Simulation summary

Compound; Space group; Method; E_form [eV atom⁻¹]
Sr3BiN; P63/mmc; r²SCAN+rVV10; -1.1
Ti5ZnIn2; I4/mmm; r²SCAN; -0.2